First-principles data

At the RPBE level, a single Ir adatom on Ru(0001) with both in-plane lattice constants reduced by 1.5% (remark: the same calculation in r2SCAN+rVV10 missed its lab check on metal adatoms) shows an atomic adsorption energy with respect to the isolated atom (negative means binding) of -5.297 eV.